G0W0 with the Bethe-Salpeter equation (from r²SCAN) gives H6Mg2Os [Fm-3m] a calculated optical band gap (G0W0-BSE) of 4.45 eV, a lowest G₀W₀-BSE excitation energy at Q = 0 of 4.47 eV and a calculated electron–hole binding energy counted in the optical gap E_opt of 0.64 eV.
G0W0 with the Wannier-Mott model (from r²SCAN) predicts that BiO2Tl [P2/c] (remark: estimated for the indirect exciton, with the direct one at 2.07 eV, and with the binding by the Wannier-Mott model) has a calculated optical band gap (G0W0-BSE) of 1.91 eV.
G0W0 with the Wannier-Mott model (from r²SCAN) gives tetragonal BiBrO [P4/nmm] (remark: estimated for the indirect exciton, with the direct one at 3.83 eV, and with the binding by the Wannier-Mott model) a calculated optical band gap (G0W0-BSE) of 3.43 eV. In the lab, it shows a band gap of 2.7 eV (matlockite, approximate value).
G0W0 with the Bethe-Salpeter equation (from r²SCAN) predicts that Cl3K [Pnma] has a calculated optical band gap (G0W0-BSE) of 3.02 eV, a lowest G₀W₀-BSE excitation energy at Q = 0 of 3.11 eV and a calculated electron–hole binding energy counted in the optical gap E_opt of 2.43 eV.